Computed values

3C-SiC (space group F4̄3m), +3.6% shear strain between [001] and [110] by B3LYP => theoretical band gap 2.8 eV [measured: unstrained SiC (β (cubic, 3C), F-43m): band gap = 2.3 eV]
InScN₂ (space group Pm) by PBE => mean electron mass 0.37 electron masses
YLuO₂F₂ (space group R3m) by r2SCAN (remark: doubtful) => hole mass (harmonic mean over directions) 3.608 m_e
rutile TiO₂, +3% shear strain between [100] and [001] by PBEsol => mean distance to the nearest neighbour 1.935 Å, shortest distance from Ti to its first shell of neighbours 1.935 Å, longest distance from Ti to its first shell of neighbours 1.978 Å
CdZrO2Br2 (space group P4mm), on the lattice of PbZrO2Br2 by PBE0@PBE => theoretical band gap 4.0 eV
GeSi3 (space group R3m), +2.4% biaxial strain in the (0001) plane, other dimensions held by GFN1-xTB (tight binding) => lowest optical phonon at the zone centre (negative if imaginary) 82.82 cm⁻¹
Cd₂SSe (space group P4/mmm), at 8 GPa by LDA => volume 19 Å³ per atom
ZrSi5N8 (space group I-4), +1.5% biaxial strain in the (001) plane by PBE => theoretical band gap 3.4 eV
InBaAs (space group P3m1) by SevenNet-0+D3(BJ) (machine-learned potential) => lowest optical phonon at the zone centre (negative if imaginary) 74.49 cm⁻¹
AuCoVY (space group Amm2) by WC => density of states within about 0.2 eV of the Fermi level 0.710 states/eV per atom, mean Fermi velocity 2.306 10⁵ m/s
NiMnCoFe (space group Pmmm), +2% uniaxial strain along [100] by revTPSS => density of states within about 0.2 eV of the Fermi level 1.260 states/eV per atom, mean Fermi velocity 2.715 10⁵ m/s, spin polarisation near the Fermi level 29.60 %, largest spin moment on one atom 1.879 μB
Al₂Mo (space group Fm3̄m) by SevenNet-l3i5 (machine-learned potential) (remark: without LO-TO splitting) => top optical phonon 219 cm⁻¹
AlGa₂As₂Sb (space group Imm2), -2.25% uniaxial strain along [100] by r2SCAN (remark: without LO-TO splitting) => top optical phonon 369 cm⁻¹
Ge₃Si₃N₈ (space group R3) by AM05 (remark: doubtful) => hole mass (harmonic mean over directions) 1.422 m_e
NbTaCN (space group P3m1), at 7.5 GPa by PBE => volume 11 Å³ per atom
In2AsN (space group P-4m2), -3% biaxial strain in the (001) plane, other dimensions held by r2SCAN => mean distance to the nearest neighbour 2.285 Å, shortest distance from In to its first shell of neighbours 2.204 Å, longest distance from In to its first shell of neighbours 2.204 Å
Mg₂AsBr (space group R3m) by SevenNet-0+D3(BJ) (machine-learned potential) => volume 28 Å³ per atom
AlGaAsSb (space group Pmm2) by PBEsol => energy of formation -0.2 eV per atom
SnRb₄O₄ (space group P1̄) by HSE06@PBE => theoretical band gap 3.7 eV
ZnMg₃O₄ (space group Pm3̄m), at 15 GPa by SevenNet-0 (machine-learned potential) => volume 9 Å³ per atom
VInO₄ (space group I4̄m2) by PBE => energy of formation -1.9 eV per atom
V₂Mg₃O₈ (space group Cmce) by PBE+U => largest spin moment on one atom 0.000 μB
W₃VGe₄Si₄ (space group Imm2) by PBE => density 9.697 g/cm³, mean distance to the nearest neighbour 2.625 Å, lattice constant a 4.619 Å, lattice constant b 9.240 Å, lattice constant c 8.068 Å, mean distance from the W site to its 10 nearest neighbours 2.679 Å
Hf2ZrTiO8 (space group C222), +3.6% biaxial strain in the (001) plane by PET-OMAD-S (machine-learned potential) => volume 14 Å³ per atom